Simulation summary

Interstitial Mo in diamond cubic Si (Fd-3m) (charge +1, spin 1/2, about C3v symmetry, nucleus: Si with 4 Si at 2.34 to 2.39 Å and 1 Mo at 2.49 Å, 2.49 Å from the atom with the most spin) was studied in HSE06 (remark: sensitive to the k-mesh; rough, as it's sensitive to the k-mesh; the isotropic part lacks core polarization), where its ²⁹Si A-tensor principal component of least magnitude equals 45.1 MHz, its middle principal silicon-29 HFC value by magnitude equals 47.1 MHz and its ²⁹Si principal hyperfine coupling constant of largest magnitude equals 47.1 MHz.
Within HSE06, a Va_{Si}-O_{i} pair in 4H-SiC (4H polytype, charge +1, spin 1/2, on the hexagonal site of Si, about Cs symmetry, nucleus: Si with 4 C at 1.84 to 1.89 Å, 1.84 Å from the atom with the most spin, mean of 3 alike) (remark: a lower, rearranged state exists; the isotropic part lacks core polarization) is found to have a ²⁹Si A-tensor principal component of least magnitude of 31.0 MHz, a middle principal silicon-29 HFC value by magnitude of 31.3 MHz and a ²⁹Si principal hyperfine coupling constant of largest magnitude of 33.4 MHz.
Within HSE06, a H_{i}-O_{i} pair in β-Si3N4 (P63/m) (charge 0, spin 1/2, about C1 symmetry, nucleus: Si with 4 N at 1.72 to 1.76 Å, 2.82 Å from the atom with the most spin) (remark: this charge is never the stable one; the isotropic part lacks core polarization) is found to have a ²⁹Si A-tensor principal component of least magnitude of 6.05 MHz, a middle principal silicon-29 HFC value by magnitude of 8.52 MHz and a ²⁹Si principal hyperfine coupling constant of largest magnitude of 8.69 MHz.
Sn on Si's site next to interstitial O in α-quartz SiO2 (P3221) (charge +1, spin 1/2, about C1 symmetry, nucleus: Si with 4 O at 1.61 to 1.62 Å, 3.67 Å from the atom with the most spin) was studied in HSE06 (remark: the isotropic part lacks core polarization), where its ²⁹Si A-tensor principal component of least magnitude equals -0.26 MHz, its middle principal silicon-29 HFC value by magnitude equals 0.53 MHz and its ²⁹Si principal hyperfine coupling constant of largest magnitude equals 0.55 MHz.